Computed values

According to r²SCAN+rVV10, amorphous IGTO (In:Sn:Ga = 39:38:23) (remark: a learned potential made the glass) has a c<sub>v</sub> (harmonic, 100 K) of 0.166 J g⁻¹ K⁻¹, a c<sub>v</sub> (harmonic, 150 K) of 0.245 J g⁻¹ K⁻¹, a c<sub>v</sub> (harmonic, 200 K) of 0.306 J g⁻¹ K⁻¹, a c<sub>v</sub> (harmonic, 250 K) of 0.352 J g⁻¹ K⁻¹, a c<sub>v</sub> (harmonic, 300 K) of 0.386 J g⁻¹ K⁻¹ and a c<sub>v</sub> (harmonic, 400 K) of 0.428 J g⁻¹ K⁻¹.

At the r²SCAN level, amorphous Fe-P-Ti-B (23 at.% P, 9 at.% Ti and 7 at.% B, balance Fe) (remark: a learned potential made the glass) shows a c<sub>v</sub> (harmonic, 500 K) of 0.514 J g⁻¹ K⁻¹ and a c<sub>v</sub> (harmonic, 600 K) of 0.521 J g⁻¹ K⁻¹.

At the r²SCAN+rVV10 level, amorphous IGTO (In:Ga:Sn = 46:37:17) (remark: a learned potential made the glass) shows a c<sub>v</sub> (harmonic, 500 K) of 0.467 J g⁻¹ K⁻¹ and a c<sub>v</sub> (harmonic, 600 K) of 0.481 J g⁻¹ K⁻¹.

At the r²SCAN+rVV10 level, amorphous Te-Ge-Sb-Se (23 at.% Ge, 18 at.% Sb and 11 at.% Se, balance Te) (remark: a learned potential made the glass) shows a c<sub>v</sub> (harmonic, 500 K) of 0.227 J g⁻¹ K⁻¹ and a c<sub>v</sub> (harmonic, 600 K) of 0.228 J g⁻¹ K⁻¹.

According to r²SCAN+rVV10, amorphous In92Zn8 oxide (remark: a learned potential made the glass) has a c<sub>v</sub> (harmonic, 500 K) of 0.419 J g⁻¹ K⁻¹ and a c<sub>v</sub> (harmonic, 600 K) of 0.430 J g⁻¹ K⁻¹.

According to r²SCAN+rVV10, amorphous boron silicon yttrium oxide (B<sub>0.58</sub>Si<sub>0.24</sub>Y<sub>0.18</sub>O<sub>1.62</sub>) (remark: a learned potential made the glass) has a c<sub>v</sub> (harmonic, 100 K) of 0.262 J g⁻¹ K⁻¹, a c<sub>v</sub> (harmonic, 150 K) of 0.394 J g⁻¹ K⁻¹, a c<sub>v</sub> (harmonic, 200 K) of 0.506 J g⁻¹ K⁻¹, a c<sub>v</sub> (harmonic, 250 K) of 0.602 J g⁻¹ K⁻¹, a c<sub>v</sub> (harmonic, 300 K) of 0.684 J g⁻¹ K⁻¹ and a c<sub>v</sub> (harmonic, 400 K) of 0.812 J g⁻¹ K⁻¹.

According to r²SCAN+rVV10, amorphous hafnium lanthanum strontium oxide (Hf<sub>0.59</sub>La<sub>0.32</sub>Sr<sub>0.09</sub>O<sub>1.75</sub>) (remark: a learned potential made the glass) has a c<sub>v</sub> (harmonic, 500 K) of 0.337 J g⁻¹ K⁻¹ and a c<sub>v</sub> (harmonic, 600 K) of 0.346 J g⁻¹ K⁻¹.

At the r²SCAN level, amorphous Fe71B18Mo11 (remark: a learned potential made the glass) shows a c<sub>v</sub> (harmonic, 500 K) of 0.452 J g⁻¹ K⁻¹ and a c<sub>v</sub> (harmonic, 600 K) of 0.460 J g⁻¹ K⁻¹.

At the r²SCAN+rVV10 level, amorphous Sn<sub>31.8</sub>O<sub>66.9</sub>Sb<sub>1.3</sub> (remark: a learned potential made the glass) shows a c<sub>v</sub> (harmonic, 100 K) of 0.153 J g⁻¹ K⁻¹, a c<sub>v</sub> (harmonic, 150 K) of 0.231 J g⁻¹ K⁻¹, a c<sub>v</sub> (harmonic, 200 K) of 0.293 J g⁻¹ K⁻¹, a c<sub>v</sub> (harmonic, 250 K) of 0.339 J g⁻¹ K⁻¹, a c<sub>v</sub> (harmonic, 300 K) of 0.373 J g⁻¹ K⁻¹ and a c<sub>v</sub> (harmonic, 400 K) of 0.418 J g⁻¹ K⁻¹.

At the r²SCAN level, amorphous Ta-Ti-B (34 at.% Ti and 17 at.% B, balance Ta) (remark: a learned potential made the glass) shows a c<sub>v</sub> (harmonic, 100 K) of 0.132 J g⁻¹ K⁻¹, a c<sub>v</sub> (harmonic, 150 K) of 0.167 J g⁻¹ K⁻¹, a c<sub>v</sub> (harmonic, 200 K) of 0.187 J g⁻¹ K⁻¹, a c<sub>v</sub> (harmonic, 250 K) of 0.200 J g⁻¹ K⁻¹, a c<sub>v</sub> (harmonic, 300 K) of 0.208 J g⁻¹ K⁻¹ and a c<sub>v</sub> (harmonic, 400 K) of 0.218 J g⁻¹ K⁻¹.

According to r²SCAN+rVV10, amorphous indium aluminum gallium tin oxide (In<sub>0.36</sub>Al<sub>0.26</sub>Ga<sub>0.24</sub>Sn<sub>0.14</sub>O<sub>1.57</sub>) (remark: a learned potential made the glass) has a c<sub>v</sub> (harmonic, 500 K) of 0.530 J g⁻¹ K⁻¹ and a c<sub>v</sub> (harmonic, 600 K) of 0.549 J g⁻¹ K⁻¹.

According to r²SCAN, amorphous Ti-N (31 at.% N, balance Ti) (remark: a learned potential made the glass; some cells are partly ordered) has a c<sub>v</sub> (harmonic, 500 K) of 0.613 J g⁻¹ K⁻¹ and a c<sub>v</sub> (harmonic, 600 K) of 0.629 J g⁻¹ K⁻¹.